Computed values

An O atom (bonded to 1 In, 2 Ga and 1 Zn; 2.51 Å from the defect) at an O vacancy holding one H (charge -1; as H on metal; the missing O was bonded to 1 In, 1 Ga and 1 Zn; nearest metals Zn at 2.2 Å, Ga at 2.2 Å, In at 2.5 Å, Ga at 2.8 Å and Zn at 3.1 Å) in amorphous In-Ga-Zn-O (In:Ga:Zn = 1:4:1) was studied in HSE06 on r²SCAN geometries (remark: such values missed their lab check; a learned potential made the glass; it may ionize in a larger cell; metals trap two of the electrons, and in HSE06 such forms are almost never as stable as charge +1), where its quadrupole coupling C_Q of ¹⁷O equals -1.54 MHz.
Within r²SCAN, Se on C's site in C in Fd-3m (net spin 1 μB at charge +1 and 0 μB at charge 0) (remark: such values missed their lab check) is found to have an emission width at 0 K (electron capture at charge +1) of 0.28 eV and an emission width at 0 K (hole capture at charge 0) of 0.33 eV.
HI* → H* + I* on F-precovered Ru(0001) (11.8 F/nm²) (1.02 nm² surface supercell) was studied in harmonic transition-state theory on RPBE//rev-vdW-DF2, where its log10 of the backward rate constant in s⁻¹ (300 °C, per site at unit coverages) equals 1.0.
Within DD-r²SCAN, Ca on Zr's site next to F on O's site in monoclinic ZrO2 in P21/c (in its lowest form at each charge) (remark: not checked against measurements) is found to have a relaxation volume (charge -1, Fermi level at the valence band top) of 8.2 Å³, a relaxation volume (charge -1, Fermi level at the conduction band bottom) of 7.9 Å³, a slope of the formation energy with tensile biaxial strain in the (001) plane (charge -1, Fermi level at the valence band top) of -134 meV/% and a slope of the formation energy with tensile strain under uniaxial stress along [100] (charge -1, Fermi level at the valence band top) of -91 meV/%.
an extra Ir atom in amorphous CaMgSi2O6 (charge +1, Fermi level at mid-gap, mean over cells' lowest sites) was studied in DD-PBE0 on r²SCAN geometries (remark: not checked against measurements; a learned potential made the glass), where its solution energy (against a free Ir atom) equals -3.13 eV.
Within r²SCAN on r²SCAN+rVV10 geometries, a Cl atom (bonded to W) of intact adsorbed WCl5 on bare Co(0001) slab (at a coverage of 1.19/nm²) is found to have a Bader charge of Cl (ground state) of -0.52 e.
Within HSE, an As vacancy near the interface of HfO2 on Ga-terminated GaAs(001) (4.7 Å into the GaAs from interface 1, the upper cation-terminated (001) face of GaAs against HfO2, at a site bonded to 4 Ga) (remark: one site in one model; one charge is only metastable; this method missed its lab check) is found to have a vertical level above valence band of GaAs (charge +2 to +1) of 0.41 eV, a relaxation energy after the vertical transition (charge +2 to +1) of 0.76 eV and a mass-weighted displacement ΔQ between the charge states (+2/+1) of 10.8 amu^½ Å.
The band of the twist of NH2 bonded to two Ir (the higher in wavenumber of 2 such; one mode per cell) at the reacting site after the step N2H4 → NH2* + NH2* (N2H4 dissociates at its N-N bond) on bare iridium (111) substrate (1.0 nm² supercell) was studied in GGA-PBEsol (remark: not checked against measurements; the product may have lower forms), where its infrared intensity (per cell, field normal to the surface) equals 0.0 km/mol.